HSE06-D3(BJ)//r2SCAN+rVV10 gives the reaction BH3(g) → BH2* + H* (dissociative adsorption; BH2 goes to the Ge atom and H to the Si atom) at the two atoms of one dimer (bare Ge and bare Si) on clean (001) surface of germanium with 2×1 periodicity (A = 2.56 nm² per surface cell) (remark: not checked against measurements; other bonds change too) an overall reaction energy, from the separated reactants to the product of -1.91 eV.

RPBE//rev-vdW-DF2 gives the reaction TiCpNCl* → TiCpCl* + N* on N/Ti-terminated TiN(100) (remark: this method puts whole depositions too far uphill) a reaction energy with each species adsorbed separately of 2.47 eV.

rev-vdW-DF2 gives the surface reaction MoO(OH)Br2* + H* ⟶ MoOBr2* + H2O* on the Mo(111) slab (remark: this method puts whole depositions too far uphill) a reaction energy with each species adsorbed separately of 0.79 eV.

RPBE//r2SCAN+rVV10 gives the reaction N-SiH2I* + N → N-SiHI* + NH (hydrogen abstraction by a radical; following N-H* + SiH2I2 → N-SiH2I* + HI; the grafted Si is bonded to one NH of the surface) on β-Si3N4(0001) functionalized with 6.0 NH2 and 6.0 NH per square nanometer (in-plane supercell area of 1.50 nm²) (remark: not checked against measurements) a net energy change from isolated reactants to isolated products of -0.08 eV, a reaction energy from isolated reactants to adsorbed products (before desorption) of -0.08 eV and an E_des of the gas-phase product of -0.01 eV.

optB88-vdW//rev-vdW-DF2 predicts that CHCHCHC* dissociation to CHCHC* + CH* over the Ru/Si-terminated CsCl-type RuSi(110) slab (remark: not checked against measurements) has a reaction energy with each species adsorbed separately of 0.23 eV.

r2SCAN+rVV10 predicts that the etch step *Ti + *OH + HBr(g) → *Ti-Br + H2O(g) (HBr turning OH into H2O) on anatase TiO2(001) hydroxylated to 4.7 terminal OH per nm² (surface area of 1.28 nm² per cell) (remark: not checked against measurements; other bonds change too) has an overall reaction energy at the most favorable site found, separated reactants to separated products of -0.08 eV.

r2SCAN on r2SCAN+rVV10 geometries predicts that the reaction Si-O + H2 → Si-H + H-O of one molecule with one Si-O bond in a-SiO2 (mean of representative bonds, n = 3) (remark: the same calculation in r2SCAN+rVV10 missed its lab check on reaction energies; a learned potential made the glass) has a ΔE_rxn (vs. free molecule + empty glass, negative = favourable) of 1.61 eV.

RPBE//rev-vdW-DF2 predicts that the reaction RhHCl2* → RhCl2* + H* on Al/Rh-terminated RhAl(110) (remark: this method puts whole depositions too far uphill) has a reaction energy with each species adsorbed separately of -0.39 eV.

rev-vdW-DF2//r2SCAN+rVV10 predicts that the reaction [C4H11O3P]* + Ru(tmm)(CO)3 → [C4H11O3P]Ru(tmm)(CO)2* + CO (Ru(tmm)(CO)3 = tricarbonyl(trimethylenemethane)ruthenium) at a full inhibitor layer of butylphosphonic acid (bound by BuPO3H2 + OH* → PC4H10O3* + H2O; 4.5 per nm²), less one molecule per cell, on monoclinic ZrO2(-111), hydroxylated (4.5 bridging OH per nm²) (A = 1.33 nm² per cell) (remark: not checked against measurements; the reference layer relaxed to a lower form) has a ΔE_rxn (separated reactants → adsorbed products) of 1.60 eV and an E(separated products) − E(separated reactants) of 1.82 eV.

r2SCAN+rVV10//rev-vdW-DF2 predicts that HCHO* → HCO* + H* on the Al-terminated θ-CuAl2(001) surface (remark: not checked against measurements) has a reaction energy with each species adsorbed separately of 0.86 eV.

optB88-vdW//r2SCAN+rVV10 gives the reaction MoO2(acac)2 → MoO2(acac)* + acac* (MoO2(acac)2 = bis(acetylacetonato)dioxomolybdenum) on amorphous WO3 with 4.1 OH/nm² (model of the native oxide on W) (A = 1.46 nm² per cell) (remark: not checked against measurements; one patch of a glass that a learned potential made) a ΔE_rxn (separated reactants → adsorbed products) of -2.19 eV.

RPBE//r2SCAN+rVV10 predicts that the reaction O-H* + O-Hf(MeCp)2(OMe)* → (O)2Hf(MeCp)2* + MeOH (later ligand exchange; following O-H* + Hf(MeCp)2Me(OMe) → O-Hf(MeCp)2(OMe)* + CH4; the grafted Hf is bonded to one O of the surface) on monoclinic HfO2(-111) with hydroxyl coverages of 2.3 OH/nm² (terminal) and 2.3 OH/nm² (bridging) (A = 1.31 nm² per surface cell) (remark: not checked against measurements; other bonds change too) has a reaction energy ΔEr to the isolated products of 1.17 eV, an energy change of reaction up to the adsorbed products of 1.34 eV and a desorption energy of the gas-phase product of -0.17 eV.